{"formula": "cubic Y2O3", "sg": "Ia-3", "case": "Zr on Y's site next to a vacancy of O, in its lowest form at each charge", "xc": "HSE06", "remark": "the supercell may bias an open shell's anisotropy; not checked against measurements", "(dE_f/dε_∥)_min over orientations, (001) biaxial strain, tension positive, q = 0 [meV/%]": 22, "upper bound over defect orientations of the formation energy change per unit tensile biaxial strain in the (001) plane, defect charge 0 [meV/%]": 35, "minimum ∂E_form/∂ε over orientations, uniaxial tension along [110] with lateral relaxation, charge state 0 [meV/%]": -9, "rate of change of the formation energy with uniaxial-stress tensile strain along [110], q = 0, highest value over orientations [meV/%]": 37}
{"formula": "thermal ALD of rhodium on Rh(100) from (1,5-cyclooctadiene)(cyclopentadienyl)rhodium and O3", "case": "doses: 10 Pa for 2 s then 100 Pa for 10 s, with 5 s purges, cod: 1,5-cyclooctadiene", "xc": "a mean-field microkinetic model on RPBE//rev-vdW-DF2 (worse than guessing on published processes)", "remark": "this model missed its lab check; the model has no sink for the precursor's carbon, so any that stays limits growth; saturation is unsure, as dense layers rebuild the surface; no growth of Rh; that may be false, as this functional puts deposition too far uphill", "net Rh GPC at 200 °C [atoms/nm²]": 0.00, "net Rh GPC at 300 °C [atoms/nm²]": 0.00}
{"formula": "amorphous phase of Si4O5N2", "case": "reaction Si-N + HCl → Si-Cl + H-N of one molecule with one Si-N bond, at one 1.73 Å bond picked as typical, with the attacked Si bonded to 2 O and 2 N, and the leaving N to 3 Si at angles of 123° and 125° to the bond, before the molecule comes", "xc": "r²SCAN+rVV10", "remark": "a learned potential made the glass", "net Bader charge of the silicon atom under attack [e]": 3.19, "Bader charge on the leaving N atom [e]": -2.32}
{"formula": "amorphous Cu50Zr50 with one Cu atom replaced by Re", "case": "site average", "xc": "r2SCAN", "remark": "not checked against measurements; a learned potential made the glass; some hops end in hardly any well; only 1 site gave a value; sites were chosen for an easy hop of the host's atom", "Em into a neighbouring V_Cu [eV]": 0.55}
{"formula": "the aqueous cleavage of the Zn-O bond of Zn(OH)(H2O)2-OZn(OH)(H2O)2 (a cluster model of an oxide of In, Ga, Zn or Sn, such as IGZO or ITO) by water (helped by NH3)", "case": "3 further explicit waters, etchant at 1 mol/L, hydrolysis", "xc": "LC-ωPBE-D3(BJ)/SMD//B3LYP-D4", "remark": "this method missed its lab check; the change with temperature is unreliable; the metal has fewer neighbors than in many solids, so may react far more easily than its film; the metal may hold too few waters; ωB97M-V's barriers on metals are below measured ones; forms with a further bridge, which can be much lower, were left out", "log10 k (Eyring, per bond, k in s⁻¹, 80 °C, 1 M etchant)": 3.2}
{"formula": "amorphous Ga-Zn-O with Ga:Zn = 2:1", "case": "O atom (bonded to 2 Ga and 1 Zn; 2.50 Å from the defect) at an O vacancy holding one H (charge +1; as H on metal; the missing O was bonded to 3 Ga; nearest metals Ga at 1.6 Å, Ga at 2.2 Å, Ga at 2.7 Å, Zn at 3.2 Å and Ga at 3.5 Å)", "xc": "r2SCAN", "remark": "such values missed their lab check; a learned potential made the glass; the sign means little, as η is near 1", "nuclear quadrupole coupling constant C_Q of ¹⁷O [MHz]": -4.43, "ηQ": 0.99}
{"formula": "A-La2O3", "case": "interstitial O paired with a substitutional Hf impurity at the La site, charge +2, spin 1/2, about C1 symmetry, nucleus: O with 1 O at 1.44 Å, 1 Hf at 2.27 Å and 3 La at 2.46 to 3.14 Å, part of the defect, 4.08 Å from the atom with the most spin", "xc": "HSE06", "principal component of A(¹⁷O) with the smallest absolute value [MHz]": 0.26, "oxygen-17 hyperfine interaction tensor eigenvalue with the middle absolute value [MHz]": 0.63, "¹⁷O principal hyperfine coupling constant (largest in magnitude) [MHz]": -1.47, "core contribution to the ¹⁷O Fermi contact term [MHz]": 0.50}
{"formula": "α-cristobalite SiO2(101) slab with single (Q3) silanols at a coverage of 4.9 nm⁻²", "case": "Cl atom (in Cl2HOV; bonded to V; one of 2 alike) of the adsorbed product of the step O-VCl3* + H2O + H2O → O-VCl2(OH)* + HCl + H2O (earlier: VCl4 binds at O-H and loses Cl as HCl), θ = 0.61 nm⁻²", "xc": "HSE06 ΔSCF on r²SCAN+rVV10 geometries", "remark": "its lab check passed, but had no case like this; the product may have lower forms", "Cl 2p3/2 BE (vs. E_vac of the adsorbate-free surface, one-point calibration to experiment) [eV]": 204.55}
{"formula": "Li and Y co-doped wurtzite ZnO (8.33% and 8.33% of cation sites, respectively)", "case": "relaxed lattice parameters and positions (zero stress), one Zn40Li4Y4O48 SQS, no configurational averaging", "xc": "PBEsol", "remark": "the same calculation in HSE06 missed its lab check", "computed band gap (counting any defect levels) [eV]": 0.99}
{"formula": "clean InP(110)", "case": "reaction In(CH3)3(g) → In(CH3)2* + CH3* (dissociative adsorption; In(CH3)2 goes to the P atom and CH3 to the In atom) at two top atoms that face each other across a trough (bare In and bare P), 1.47 nm² cell", "xc": "RPBE//r²SCAN+rVV10", "remark": "not checked against measurements", "energy of adsorption of the unreacted species (exothermic taken as negative) [eV]": -0.09, "final-state energy referenced to the separated reactants [eV]": -0.20}
{"formula": "amorphous In-Zn oxide (In:Zn = 2:1)", "case": "O atom (neighbours Zn at 2.06 Å (which has 4 O), In at 2.14 Å (3 O), In at 2.18 Å (6 O), In at 2.22 Å (6 O); 2.82 Å from the defect) at an O vacancy holding one H (charge -1; as H on metal; the missing O was bonded to 3 In; nearest metals In at 1.8 Å, In at 2.1 Å, In at 2.7 Å, In at 3.5 Å and In at 3.6 Å)", "xc": "r2SCAN", "remark": "such values missed their lab check; a learned potential made the glass; it may ionize in a larger cell; metals trap two of the electrons, and in HSE06 such forms are almost never as stable as charge +1; the sign means little, as η is near 1", "nuclear quadrupole coupling constant C_Q of ¹⁷O [MHz]": 1.20, "ηQ": 0.95}
{"formula": "ordered Hf0.5Zr0.5O2", "sg": "Pc", "case": "substitutional Sc impurity at the Hf site paired with a substitutional La impurity at the Zr site, polar orthorhombic phase, Hf and Zr in alternate (001) planes, charge -1, spin 1/2, about C1 symmetry, nucleus: O with 1 Zr at 2.11 Å, 2 Hf at 2.13 to 2.25 Å and 1 La at 2.46 Å, 4.68 Å from the atom with the most spin", "xc": "HSE06", "remark": "this charge is never the stable one", "net p-electron spin within the atom's projector augmented-wave sphere [electrons]": 0.012}
{"formula": "amorphous Ga-Zn oxide (Ga:Zn = 5:1)", "case": "O atom (bonded to 2 Ga and 1 Zn; 2.92 Å from the defect) at interstitial H (charge +1; as a hydroxyl; nearest metals Ga at 2.4 Å, Ga at 2.4 Å, Ga at 2.5 Å, Ga at 2.9 Å and Zn at 3.1 Å)", "xc": "r2SCAN", "remark": "not checked against measurements; a learned potential made the glass; without the cell's charged background, about 0.2 eV higher per unit of positive charge; with the core hole its sign may differ", "ΔEB(O 1s, initial state) with respect to the pristine-film O average [eV]": -0.59, "O 1s binding energy shift in the initial-state approximation, relative to the same atom without the defect [eV]": -0.05}
{"formula": "Si(100)-(2×1), with one Br on each dimer atom", "case": "one impact of a neutral 35 eV Ar atom, incident along the normal, aimed at a point 0.1 Å from the highest atom, which is Br, on a line that passes 0.10 Å from Br 2.1 Å above the top and 0.70 Å from Si at the top, slab at 0 K, depths below the host's highest atom, negative above it", "xc": "r²SCAN molecular dynamics", "remark": "one trajectory, not a mean", "projectile depth after 1 fs [Å]": -5.97, "projectile depth after 6 fs [Å]": -5.32, "projectile depth after 11 fs [Å]": -4.67, "projectile depth after 16.2 fs [Å]": -4.03, "projectile depth after 23.7 fs [Å]": -3.39, "projectile depth after 26.3 fs [Å]": -3.37}
{"formula": "Ge-I", "case": "O interstitial paired with a substitutional S atom, at the measured lattice, charge +1, Cs symmetry, local vibrational mode: the 3rd highest of 3", "xc": "r2SCAN", "remark": "the cell may be too small", "KE(defect S)/KE(mode)": 0.75, "squared amplitude of the normalized mass-weighted eigenvector on a Ge atom 2.36 Å from the defect S": 0.10, "squared amplitude of the normalized mass-weighted eigenvector on a Ge atom 1.76 Å from the defect O": 0.03, "squared amplitude of the normalized mass-weighted eigenvector on a Ge atom 1.80 Å from the defect O": 0.02, "angle between ⟨110⟩ and the displacement of the defect S atom [°]": 6}
{"formula": "amorphous In-Zn-O with In:Zn = 1:5", "case": "In atom (bonded to 5 O at 2.06 to 2.26 Å), melt-quench model no. 4, without defects", "xc": "HSE06 on r²SCAN geometries", "remark": "such values missed their lab check, which had only other elements; a learned potential made the glass", "¹¹⁵In quadrupole coupling C_Q (eQV_zz/h) [MHz]": 126}
{"formula": "amorphous mixed oxide of indium, gallium and zinc in the atomic proportions 3:2:1", "case": "O atom (bonded to 3 In; 2.92 Å from the defect) at an O vacancy holding one H (charge +1; as H on metal; the missing O was bonded to 4 In; nearest metals In at 2.0 Å, In at 2.2 Å, In at 2.2 Å, In at 2.3 Å and Ga at 3.3 Å)", "xc": "r2SCAN", "remark": "such values missed their lab check; a learned potential made the glass; the sign means little, as η is near 1", "nuclear quadrupole coupling constant C_Q of ¹⁷O [MHz]": 5.35, "ηQ": 0.90}
{"formula": "NiSi2", "case": "open step along [11-2] on the (111) surface, fluorite structure, unreconstructed, terrace ending in a whole Si-Ni-Si layer, one layer high, from the vicinal (375) surface with terraces 9.5 Å wide, third lowest-energy edge termination in PBEsol at midway chemical potentials, whose least coordinated atom is Ni with 4 neighbours, with 1 fewer Si atom per period than the crystal and its terraces would have", "xc": "PBEsol", "remark": "the same calculation in r2SCAN+rVV10 missed its lab check", "step-edge formation energy per repeat (Δμ at the centre of the window between the elemental limits) [meV]": 1388, "step line energy at the midpoint of the chemical potential range bounded by the pure elements [meV/Å]": 210.2, "ledge energy per edge period in equilibrium with a pure nickel reservoir [meV]": 1050, "ledge energy per edge period in equilibrium with a pure silicon reservoir [meV]": 1726}
{"formula": "gas-phase reaction (EtCp)Rh(CO)₂ + HBr → RhBr(CO)2 + EtCpH", "case": "EtCpH: 1-ethylcyclopentadiene", "xc": "ωB97M-V//ωB97X-D3(BJ)", "remark": "this method missed its lab check on transition metals' reaction enthalpies", "ΔrH(298 K) [kJ mol⁻¹]": 82.1, "Gibbs free energy of reaction at 100 °C and 1 bar [kJ mol⁻¹]": 65.1, "Gibbs free energy of reaction at 200 °C and 1 bar [kJ mol⁻¹]": 60.5, "Gibbs free energy of reaction at 300 °C and 1 bar [kJ mol⁻¹]": 56.1, "Gibbs free energy of reaction at 400 °C and 1 bar [kJ mol⁻¹]": 51.8}
{"formula": "wurtzite AlN", "sg": "P63mc", "case": "Au on Al's site, charge 0, spin 1, about C1 symmetry, nucleus: Al with 4 N at 1.87 to 1.89 Å, 3.22 Å from the atom with the most spin", "xc": "DD-PBE0 on HSE06 geometries", "remark": "the isotropic part lacks core polarization", "isotropic component of the aluminum-27 hyperfine interaction [MHz]": -7.20, "²⁷Al anisotropic hyperfine constant b (A∥ = a + 2b) [MHz]": 0.34}
{"formula": "aminated (001) surface of monoclinic HfO2 with 3.8 bridging NH2 and 3.8 bridging OH groups per nm²", "case": "N atom (in C8H25N4Sn; bonded to 2 C and Sn, and to Hf of the surface) of reacted Sn(NMe2)4 (turned into C8H25N4Sn (with H from the slab, on Hf and N)), θ = 0.95 nm⁻²", "xc": "HSE06 ΔSCF on r²SCAN+rVV10 geometries", "remark": "not checked against measurements; the surface is metastable, as it has a lower form; other products may be lower", "N 1s BE shift vs. N bonded to 2 C and Sn in Sn(NMe2)4(g) [eV]": -0.97}
{"formula": "bixbyite In2O3", "sg": "Ia-3", "case": "Hf on In's site next to interstitial O, charge 0, spin 1/2, on the In site with 6 O at a mean 2.19 Å, about C1 symmetry, nucleus: O with 1 Hf at 2.01 Å, 1 O at 2.09 Å and 1 In at 2.10 Å, part of the defect and with the most spin", "xc": "PBEsol on HSE06 geometries", "remark": "this charge is never the stable one", "a_iso(¹⁷O) [MHz]": -32.3, "¹⁷O anisotropic HFCC A_aniso (A∥ = A_iso + 2A_aniso) [MHz]": -78.5, "¹⁷O nuclear quadrupole coupling e²Qq/h [MHz]": -7.83, "N↑ − N↓ in the atom's Voronoi cell [electrons]": 0.501}
{"formula": "4H-CSi", "case": "interstitial C paired with a substitutional Mg impurity at the Si site, k configuration on the Si sublattice, M(q = -1) = 1 μ_B, M(q = -2) = 0 μ_B", "xc": "HISS", "remark": "such values missed their lab check", "emission FWHM at 0 K for hole capture in charge state -2 [eV]": 0.51}
{"formula": "amorphous mixed oxide of indium, gallium and zinc in the atomic proportions 1:2:1", "case": "O atom (neighbours Ga at 1.75 Å (which has 3 O), Zn at 1.98 Å (4 O), In at 2.25 Å (6 O); 3.41 Å from the defect) at an O vacancy (charge +2; the missing O was bonded to 2 In and 1 Ga; nearest metals Ga at 2.4 Å, In at 2.4 Å, In at 2.4 Å, Zn at 3.0 Å and In at 3.6 Å)", "xc": "r2SCAN", "remark": "not checked against measurements; a learned potential made the glass; without the cell's charged background, about 0.2 eV higher per unit of positive charge; with the core hole its sign may differ", "ΔEB(O 1s, initial state) with respect to the pristine-film O average [eV]": 0.60, "O 1s binding energy shift in the initial-state approximation, relative to the same atom without the defect [eV]": 0.75}